[r2SCAN+rVV10] cation-deficient wurtzite Al0.75Sc0.25N with 2.08% of cation sites vacant to compensate Hf on 6.25% of cation sites, (0001) film, in-plane biaxial strain +2%, a single quasi-random Al32Sc12Hf3N48 configuration, best (lowest) unconstrained path found for reversing P in 48 f.u.: saddle-point volume per cation site = 22.93 Å³, c/a ratio in the transition-state geometry = 1.423, calculated electronic band gap (at the transition state) = 2.66 eV
[HSE06 ΔSCF on r2SCAN+rVV10 geometries] amorphous Al2O3 surface at a coverage of 7.2 F atoms per nm², F atom (bonded to 2 Al of the surface; F-surface Al 1.75 to 1.78 Å) of reacted F2 (split into 2 × F (on Al)), θ = 0.90 nm⁻² (remark: its lab check passed, but had no case like this; one small patch, and a learned potential made the glass; the surface is metastable, as it has a lower form; other products may be lower): binding energy Eb of the fluorine 1s level with respect to the vacuum level of the surface without adsorbates (calibrated to one measured line) = 695.06 eV
[PBEsol ΔSCF on r2SCAN+rVV10 geometries] bare Co(0001), surface Co atom (bonded to H and 9 Co; level with the adsorbate-free surface's top heavy atom; one of 2 alike) beside the adsorbed product of the step AlHMe2 → AlMe2* + H*, coverage 1.19 per nm² (remark: its lab check passed, but had no case like this; the product may have lower forms; about the mean of a spin-split line): ΔBE(Co 2p3/2) vs. the substrate peak = -0.16 eV
[r2SCAN] SnO2 (P42/mnm) at a substitutional I doping level of 5.7×10²⁰/cm³ (1.04% of O positions), periodic array of neutral dopants, at the undoped r2SCAN lattice, site symmetry m (remark: not checked against measurements; another form is close in energy, and other methods may prefer it): change in the Fermi level's height above the CBM on including SOC (rigid bands of the undoped host filled with as many electrons) = -0.001 eV
[HSE06 on r2SCAN geometries] amorphous In-Ga-Zn oxide (In:Ga:Zn = 1:3:2), O atom (bonded to 1 Ga and 3 Zn; 2.96 Å from the defect) at an O vacancy (charge 0; the missing O was bonded to 1 Ga and 3 Zn; nearest metals Zn at 1.2 Å, Ga at 1.4 Å, Zn at 3.0 Å, Zn at 3.2 Å and Ga at 3.2 Å) (remark: such values missed their lab check; a learned potential made the glass; includes a lasting rearrangement of the glass): ¹⁷O quadrupole coupling constant (C_Q) = 2.71 MHz
[HSE06-D3(BJ)//r2SCAN+rVV10] slab of Si(111) whose top-layer atoms are each capped with one Br, etch step (*Si)3SiBr + NH3(g) → (*Si)3Si(NH2) + HBr(g) (NH3 replacing Br), lateral cell size: 1.15 nm² (remark: r2SCAN+rVV10 missed its lab check on barriers): energy barrier from the adsorbed reactants to the transition state = 1.45 eV, relative TS energy (separated reactants = 0) = 1.30 eV, E(TS) − E(adsorbed products) = 1.13 eV, ΔE_overall (maximum of later-state minus earlier-state energy, incl. desorption) = 1.45 eV
[RPBE ΔSCF on r2SCAN+rVV10 geometries] clean Rh(111), surface Rh atom (bonded to 9 Rh, and to Al of the adsorbate; level with the adsorbate-free surface's top heavy atom; one of 3 alike) beside the adsorbed product of the step AlMe2* → AlMe* + Me* (earlier: AlMe3 monomer dissociates at its bond to Me), θ = 1.01 nm⁻² (remark: its lab check passed, but had no case like this; the product may have lower forms): Rh 3d5/2 BE (vs. EF, one-point calibration to experiment) = 306.85 eV, ΔBE(Rh 3d5/2) vs. the substrate peak = -0.37 eV
[ωB97X-D3(BJ)] gas-phase protolysis Ir(EtCp)(CO)2 + CH3OH → Ir(CH3O)(CO)2 + EtCpH, EtCpH: 1-ethylcyclopentadiene: activation entropy at 298 K and 1 bar relative to the separated reactants on the singlet surface = -173.8 J/(mol K), ΔZPVE from the separated reactants to the singlet TS = -7.7 kJ/mol
[optB88-vdW on rev-vdW-DF2 geometries] clean Ni(111), ordered monolayer of the phosphonic acid C8H19O3P (R-PO(OH)2 → RPO3* + H2, R = octyl), 4.81 molecules/nm², 1 per cell (remark: not checked against measurements; uncertain by about 0.2 μB): change in slab spin moment due to the molecular overlayer (ferromagnetic state) = 0.7 μB per molecule
[DD-PBE0 on HSE06 geometries] wurtzite gallium nitride, Mn_Ga-P_N, charge +1, spin 3/2, about Cs symmetry, nucleus: P with 1 Mn at 2.21 Å and 3 Ga at 2.25 to 2.26 Å, part of the defect, 2.21 Å from the atom with the most spin (remark: the isotropic part lacks core polarization): isotropic ³¹P hyperfine coupling constant = -46.2 MHz, anisotropic part of the ³¹P hyperfine tensor, (A∥ − a_iso)/2 = -20.0 MHz
[rev-vdW-DF2] Hf(HBr)(NH2)Br2 adsorbed on Hf/N-terminated HfN(100) (remark: a structure isn't fully relaxed; a bond is so stretched that an adsorbate may be little more than its pieces; some starts fell apart, so it may be short-lived): closest Hf(ads)–N(surf) contact = 2.14 angstrom, minimum Hf-Hf bond length between adsorbate and surface = 3.12 angstrom, closest Br(ads)–Hf(surf) contact = 2.78 angstrom, closest N(ads)–Hf(surf) contact = 2.25 angstrom, d_max(Hf-Br) within the adsorbate = 2.65 angstrom, Hf–N bond distance in the adsorbate = 2.23 angstrom
[r2SCAN] cubic gold in Fm-3m, cubic, B_i migration, at the top of the highest barrier on the 3D diffusion pathway, 4 Au neighboring B (remark: rough, from a coarse k-mesh): trace of the relaxation volume tensor = 11.5 Å³